First-principles data

Compound  Symmetry  System  experiment  Method  Remark  Electron band mass [m0]
rhombohedral SnCd$_{4}$Te$_{5}$  R3m  -  -  TASK  -  0.21
CsCl-type barium selenide  -  -  -  MS-B86bl  -  0.37
orthorhombic iron disilicide  -  -  -  HSE06  -  2.77
tetragonal magnesium tantalate (MgTa$_{2}$O$_{6}$)  P4$_{2}$/mnm  ε$_{biax}$ = -4.5% in the (001) plane, all other strains zero  -  HSE06  -  1.24
WO3  Pbcn  -1% biaxial strain in the (001) plane  unstrained WO3 (P21/c): electron mass = 0.9 m_e (298 K, approximate value)  r²SCAN  -  0.42
tetragonal Fr$_{2}$NiH$_{4}$  I4/mmm  -  -  HSE06  -  0.53
WCl6  R-3  at 6 GPa  -  vdW-DF-C09  -  0.83
triclinic In$_{2}$AlGaS$_{4}$  P1  -  -  PBEsol  doubtful: the gap is so narrow that the bands may be inverted  0.24
Ba2SrCaS4  P2/m  -  -  PBEsol  doubtful  0.42
BaNbSbO6  P312  -  -  HLE17  -  0.91
beta-Y2Si2O7  C2/m  at 3 GPa  -  HSE06  -  0.53
orthorhombic Ba$_{3}$SrNi$_{4}$O$_{8}$  Imm2  uniaxially strained by +0.5% along [001]  -  PBEsol  doubtful: the gap is so narrow that the bands may be inverted  1.95
monoclinic tantala (Ta$_{2}$O$_{5}$)  C2/m  ε$_{biax}$ = -2.25% in the (010) plane, all other strains zero  -  WC  -  0.68
Sc2AlGaN4  Pm  at 10 GPa  -  SCAN+rVV10  -  0.62
tetragonal GeSn$_{2}$Zn$_{3}$O$_{6}$  P4mm  -  -  rev-vdW-DF2  -  0.74
orthorhombic silver tricyanomethanide (AgC$_{4}$N$_{3}$)  Ima2  ε$_{biax}$ = +1.6% in the (010) plane, all other strains zero  -  rev-vdW-DF2  doubtful  4.54
alpha-tellurium dioxide  P4$_{1}$2$_{1}$2  (001) in-plane biaxial strain of +1%  -  LAK  -  0.96
monoclinic C$_{3}$Br$_{3}$N$_{3}$  C2/c  same cell size and shape as C$_{3}$Cl$_{3}$N$_{3}$  -  rVV10  -  1.52
tetragonal Cs$_{2}$HI  P4/mbm  ε$_{biax}$ = +1% in the (001) plane, all other strains zero  -  r²SCAN  -  0.67
triclinic C$_{14}$H$_{12}$Cl$_{6}$Si$_{2}$  P-1  -  -  LDA  doubtful  2.30
tetragonal lithium barium orthosilicate (Li$_{2}$BaSiO$_{4}$)  I-42m  (100) in-plane biaxial strain of +2%  -  r²SCAN  -  0.55
CFN  Imm2  -  -  r2SCAN+D4  -  0.77
rhombohedral gallium(II) sulfide (GaS)  R-3m  (10-10) in-plane biaxial strain of +1%  -  rev-vdW-DF2  -  0.19
tetragonal RuBi$_{4}$Br$_{2}$  I4/m  (110) in-plane biaxial strain of +3%  -  rev-vdW-DF2  doubtful: the cells may differ in a second way, such as a distortion that only some of them made, so their differences needn't come from the stated change  0.52
HP1-silicon disulfide  -  uniaxially strained by -2.4% along [001]  -  BEEF-vdW  -  0.91
rhombohedral In$_{2}$Al$_{5}$P$_{6}$As  R3m  ε$_{biax}$ = +1.5% in the (11-20) plane, all other strains zero  -  PBEsol  doubtful  0.35
trigonal ZrSiC$_{2}$  P3m1  (0001) in-plane biaxial strain of -0.75%  -  revTPSS  doubtful: the gap is so narrow that the bands may be inverted  0.30
rhombohedral BaZnC$_{2}$O$_{6}$  R-3m  -  -  PBEsol  -  0.64
orthorhombic BaSnZr$_{2}$O$_{6}$  Amm2  -  -  WC  -  0.66
anatase titania  -  applied [001]–[110] shear of +0.75%  unstrained TiO2 (anatase, I41/amd): electron mass = 1 m_e (smallest effective mass, slightly oxygen-deficient)  GFN1-xTB (tight binding)  doubtful  1.05
InAl4P2As3  I-4m2  -  -  PBEsol  doubtful  0.29
monoclinic InAl$_{2}$P$_{2}$Sb  Cm  -  -  AM05  doubtful  0.35